Calculations on an O atom (bonded to 2 In, 1 Ga and 1 Zn; 3.92 Å from the defect) at an O vacancy holding one H (charge +1; as H on metal; the missing O was bonded to 1 In and 2 Zn; nearest metals Zn at 1.8 Å, In at 2.2 Å, Zn at 2.3 Å, In at 2.8 Å and Ga at 3.1 Å) in amorphous InGaZnO4 (cooled at 270 K/ps) with HSE06 on r2SCAN geometries (remark: such values missed their lab check; a learned potential made the glass; includes a lasting rearrangement of the glass) yield a quadrupole coupling C_Q of ¹⁷O of 2.55 MHz.
With HSE06 on r2SCAN geometries, we obtain for an O atom (bonded to 2 Ga and 1 Zn; 2.50 Å from the defect) at an O vacancy holding two H (charge 0; as two H on metals; the missing O was bonded to 2 In and 1 Ga; nearest metals In at 1.8 Å, Ga at 1.8 Å, In at 2.3 Å, Ga at 3.1 Å and Ga at 3.2 Å) in amorphous In-Ga-Zn-O (In:Ga:Zn = 1:3:2) (remark: such values missed their lab check; a learned potential made the glass) a quadrupole coupling C_Q of ¹⁷O of 5.69 MHz.